G0W0 with spin-orbit coupling run on Sr24Hf3SiO32 (Pm-3m) finished: computed band-gap energy = 4.97 eV
G0W0 with spin-orbit coupling run on ordered MgSe0.75S0.25 (R3m, rhombohedral) finished: computed band-gap energy = 4.57 eV